Simulation summary

With transition-state theory on optB88-vdW//r2SCAN+rVV10, we obtain for bis(cyclopentadienyl)ruthenium adsorbed on a full inhibitor layer of (dimethylamino)trimethylsilane (bound by SiMe3(NMe2) + H* → SiC3H9* + C2H7N; 0.7 per nm²) on methylated a-SiO2 representing SiOCH, with surface densities of 2.8 nm⁻² for Si-CH3 and 1.4 nm⁻² for OH (surface cell area 1.45 nm², p = 10 Pa) (remark: not checked against measurements; one patch of a glass that a learned potential made; the slab may have a lower form; with estimated vibrations) a log10 θ_mol,eq (fractional, non-reactive) at 250 °C of -5.6.